| Compound | Space group | System | Theory | Remark | Result |
|---|---|---|---|---|---|
| rutile magnesium fluoride | P4₂/mnm | arsenic dopant on a fluorine site | DFT-HSE06 | this charge state isn't settled | minimum As–F interatomic distance in charge state +1 1.93 Å; off-center displacement of As (charge state +1) 0.82 Å; minimum As–Mg interatomic distance in charge state 0 2.34 Å; off-center displacement of As (charge state 0) 0.17 Å; minimum As–Mg interatomic distance in charge state -1 2.39 Å; off-center displacement of As (charge state -1) 0.99 Å |
| alpha-aluminum trifluoride | - | arsenic interstitial defect | DFT-r2SCAN | this charge state isn't settled | minimum As–F interatomic distance in charge state +3 2.07 Å; minimum As–F interatomic distance in charge state -1 1.90 Å |